DFT results

Calculations on the nitrogen-on-oxygen substitutional defect in InGaZnO4 (amorphous, low density, 5.53 g/cm³) (O site originally coordinated by four In atoms at 2.13, 2.16, 2.22 and 2.34 Å) with HSE06 (remark: a learned potential made the glass; not checked against measurements, and a related check on crystals missed; a single hole may be bound too weakly; one site in one model) yield an effective correlation energy U of -0.10 eV.